DFT results

intrinsic (111) stacking fault in compositionally disordered zinc-blende In0.25Al0.75P, without segregation | r2SCAN | expansion normal to the fault plane 0.022 angstrom
single Mo atom adsorbed on a pseudomorphic Zn bilayer on Cu(111) | transition-state theory on PBEsol with r2SCAN+rVV10's prefactor (remark: not checked against measurements; the adatom is metastable, as it's lower once it enters or rearranges the surface; functionals disagree on its spin; the added element's arrangement is assumed) | site-to-site jump frequency per path along the easiest direction at 25 °C 320 s⁻¹ | site-to-site jump frequency per path along the easiest direction at 100 °C 40000 s⁻¹ | site-to-site jump frequency per path along the easiest direction at 250 °C 1e+07 s⁻¹ | site-to-site jump frequency per path along the easiest direction at 400 °C 2.1e+08 s⁻¹
the gas-phase reaction NiCl2(OMe2) → NiCl2 + Me2O | a collision-limit estimate on ωB97M(2)//PBE0-D3(BJ) (remark: not checked against measurements) | common logarithm of an upper bound on the high-pressure-limit rate constant in s⁻¹ at 200 °C 7.0 | common logarithm of an upper bound on the high-pressure-limit rate constant in s⁻¹ at 300 °C 8.7 | common logarithm of an upper bound on the high-pressure-limit rate constant in s⁻¹ at 400 °C 9.8
interstitially incorporated Zn in amorphous Ta36Si14N50, relaxed from the largest voids, mean over sites | RPBE on r2SCAN geometries (remark: not checked against measurements; a learned potential made the glass; the glass settled further at some sites) | formation energy in the Zn-rich limit (bulk Zn reference) 0.98 eV